{"formula": "ScCu2PS2", "sg": "I4/mmm", "case": "-3% uniaxial strain along [100]", "xc": "PBEsol", "remark": "doubtful", "uniaxial stress, positive in tension [GPa]": -2.828}
{"formula": "Cu2InAlO4", "sg": "P-6m2", "case": "+2% uniaxial strain along [0001]", "xc": "PBEsol", "uniaxial stress, positive in tension [GPa]": 7.250}
{"formula": "Ba₂YGaTe₅", "sg": "Cmc2₁, No. 36", "case": "uniaxial [001] strain of -3.6%, laterally clamped", "xc": "LDA", "uniaxial stress, positive in tension [GPa]": -1.925}
{"formula": "KBiHf2O6", "sg": "Pmm2", "case": "+3% uniaxial strain along [010]", "xc": "r2SCAN", "uniaxial stress, positive in tension [GPa]": 5.826}
{"formula": "NdIr₃B₂", "sg": "P6/mmm, No. 191", "case": "ε_[112̄0] = -2.4%, uniaxial", "xc": "PBEsol", "remark": "doubtful: the cell may not be fully relaxed", "uniaxial stress, positive in tension [GPa]": -6.006}
{"formula": "GaVC₂", "sg": "P3m1, No. 156", "case": "uniaxial [0001] strain of +4.5%, laterally clamped", "xc": "PBEsol", "uniaxial stress, positive in tension [GPa]": 3.949}
{"formula": "In₂GeSiO₇", "sg": "Cm, No. 8", "case": "ε_[100] = -3%, uniaxial", "xc": "PBEsol", "uniaxial stress, positive in tension [GPa]": -3.223}
{"formula": "Pd₃AuCu₄", "sg": "Pmm2, No. 25", "case": "ε_[001] = -3%, uniaxial", "xc": "PBEsol", "remark": "doubtful", "uniaxial stress, positive in tension [GPa]": -6.102}
{"formula": "ZrGe₂N₄", "sg": "R3m, No. 160", "case": "uniaxial [0001] strain of +3%, laterally clamped", "xc": "PBEsol", "uniaxial stress, positive in tension [GPa]": 6.295}
{"formula": "In₂GaSb₃", "sg": "Imm2, No. 44", "case": "ε_[100] = +3.6%, uniaxial", "xc": "AM05", "uniaxial stress, positive in tension [GPa]": 2.011}
{"formula": "In₅GaSb₆", "sg": "Pm, No. 6", "case": "ε_[010] = -1.2%, uniaxial", "xc": "PBEsol", "uniaxial stress, positive in tension [GPa]": -0.511}
{"formula": "Sc₃InN₄", "sg": "R3̄m, No. 166", "case": "uniaxial [0001] strain of -4.5%, laterally clamped", "xc": "PBEsol", "uniaxial stress, positive in tension [GPa]": -18.86}
{"formula": "PdPb₄", "sg": "Ccce, No. 68", "case": "ε_[010] = -0.5%, uniaxial", "xc": "PBEsol", "uniaxial stress, positive in tension [GPa]": -0.126}
{"formula": "Li₂PbSn", "sg": "P4/mmm, No. 123", "case": "ε_[110] = +1.5%, uniaxial", "xc": "PBE", "uniaxial stress, positive in tension [GPa]": 0.795}
{"formula": "α-silicon nitride", "case": "uniaxial [112̄0] strain of -2.4%, laterally clamped", "xc": "PBE", "uniaxial stress, positive in tension [GPa]": -9.886}
{"formula": "BaCaTi₂O₆", "sg": "Pmm2, No. 25", "case": "uniaxial [010] strain of +4.5%, laterally clamped", "xc": "r2SCAN", "uniaxial stress, positive in tension [GPa]": 11.09}